Simulation summary

Compound & Symmetry & System & Theory & Ionization energy [eV] \\
\hline
tetragonal Rb$_2$CaH$_4$ & No. 139 & (001) facet, 21.9 Å thick layer & r²SCAN & 4.24 \\
trigonal LaLuO$_3$ & No. 156 & (11$\bar{2}$0) facet, 5.6 Å thick layer & GGA-PBE & 4.13 \\
tetragonal SnSi$_5$ & No. 119 & (100) facet, 7.9 Å layer with hydrogen surface passivation & rSCAN & 4.67 \\
SrZn2Sb2 & P-3m1 & (11-20) surface, 9.0 Å film & AM05 & 3.55 \\
monoclinic InSe & C2/m & sheet, 3 layers & rev-vdW-DF2 & 5.64 \\
thortveitite-type Cd$_2$As$_2$O$_7$ & - & (110) facet, 5.5 Å thick layer & r2SCAN+rVV10 & 7.84 \\
monoclinic Bi$_4$S$_3$Se$_3$ & No. 6 & 2D sheet, 1L & rVV10 & 5.49 \\
rhombohedral MnTiI$_6$ & No. 146 & 2D sheet, N = 2 layers & GGA-PBE & 5.56 \\
orthorhombic SrCaGe & No. 62 & (001) facet, 13.8 Å thick layer & PBEsol+D3(BJ) & 1.67 \\
monoclinic Bi$_2$Sb$_2$SeTe$_5$ & No. 12 & 2D sheet, N = 2 layers & PBE+D3(BJ) & 4.83 \\
rhombohedral CdCl$_2$ & No. 166 & 2D sheet, N = 3 layers & r²SCAN & 8.36 \\
monoclinic HfTiO$_4$ & No. 11 & (010) facet, 3.8 Å thick layer & GGA-PBEsol & 7.63 \\
rhombohedral InAlPAs & No. 160 & (11$\bar{2}$0) facet, 6.1 Å thick layer & LDA & 5.45 \\
orthorhombic SnSiO$_4$ & No. 65 & (010) facet, 6.4 Å thick layer & PBE0@PBE & 9.26 \\
rutile GeO2 & P42/mnm & (101) surface, 7.3 Å film & GGA-PBEsol & 7.32 \\
cubic C & No. 227 & (110) facet, 7.5 Å layer with hydrogen surface passivation & BLYP & 3.29 \\